compound, space group, method, magnetic moment [μB per atom]
HgCdB4O8, P-4, DFT (r2SCAN), 0.0
cesium barium neptunium oxide (CsBa2NpO6), P21, DFT (r2SCAN), 0.0
intermetallic Y7Ni8Zn14, Fm-3m, DFT (r2SCAN), 0.0
layered perovskite Sr2RuO4, I4/mmm, DFT-PBE, 0.1
potassium scandium oxide (KScO2), R-3m, r2SCAN+rVV10, 0.0
yttrium tungsten boride (YW2B6), Immm, DFT-PBE, 0.0
NaBF4, Pnma, DFT (r2SCAN), 0.0
lutetium titanium silicide (LuTiSi), P4/nmm, DFT (r2SCAN), 0.2